First-principles data

According to HISS+SOC, a nanosheet of BiSbSeTe$_2$ (#166) (3 layers thick) has a calculated VBM–CBM gap of 0.16 eV.
At the optB88-vdW level, the (100) facet of Ca$_2$SnO$_4$ (#55) (thickness t = 14.3 Å) shows a calculated VBM–CBM gap of 1.72 eV. In experiments on bulk Ca2SnO4 (Pbam), the band gap is 5.05 eV.
At the r²SCAN+D3(BJ) level, 1T-ZrS2 (P-3m1) shows a calculated VBM–CBM gap of 1.17 eV. In the lab, it shows a band gap of 1.68 eV (1T).
At the HSEsol level, a (10$\bar{1}$0) slab of Hf$_6$ZnSn$_2$ (film thickness ~13 Å, plane indexed on the ordered lattice, Sb replacing the outermost Sn atoms) shows a calculated VBM–CBM gap of 0.00 eV.
At the r²SCAN+D3(BJ) level, Ti2SiAsTe2 (P-4m2) shows a calculated VBM–CBM gap of 0.00 eV.
According to DFT (r2SCAN), BaSr3S4 (P4/mmm) has a calculated VBM–CBM gap of 2.74 eV.
According to hybrid DFT (HSE06), the (10$\bar{1}$0) facet of Tl$_3$OAt (#194) (thickness t = 12.4 Å) has a calculated VBM–CBM gap of 2.24 eV.
At the hybrid DFT (HSE06) level, the (11-20) surface of Rb2YScS4 (P-3m1) (9.8 Å film) shows a calculated VBM–CBM gap of 2.92 eV.
According to hybrid DFT (HSE06), the (100) surface of Ru2Co2NiSi10 (C2/m) (9.1 Å film) has a calculated VBM–CBM gap of 0.00 eV.
At the DFT-PBEsol level, the (110) surface of Y2CuGa (P4/mmm) (12.1 Å film) shows a calculated VBM–CBM gap of 0.00 eV.
According to HSEsol, YAgSe2 (P-421m) has a calculated VBM–CBM gap of 1.76 eV.
According to DFT-PBEsol, the (100) facet of RbHS (#63) (thickness t = 9.8 Å) has a calculated VBM–CBM gap of 2.97 eV.
According to DFT-PBEsol, the (001) facet of CaLa$_2$Pd (#62) (thickness t = 9.6 Å) has a calculated VBM–CBM gap of 0.00 eV.
According to hybrid DFT (HSE06), Cu$_2$O (#96) has a calculated VBM–CBM gap of 1.16 eV. In the lab, Cu2O (Pn-3m) shows a band gap of 2.0 eV (bulk).
At the HSE12s level, the (010) facet of Y$_2$IrNi (#38) (thickness t = 3.9 Å) shows a calculated VBM–CBM gap of 0.00 eV.
At the HISS level, the (100) facet of RhCo$_2$Pt (#119) (thickness t = 3.7 Å) shows a calculated VBM–CBM gap of 0.00 eV.